Calculated properties

3C-SiC (F-43m, No. 216), carbon-site hydrogen (H_C), net charge +3 e
functional: r2SCAN
H displacement from the ideal lattice site: 0.28 angstrom

alpha-Al₂O₃, oxygen-site hydrogen (H_O), net charge +1 e
functional: r2SCAN
H displacement from the ideal lattice site: 0.12 angstrom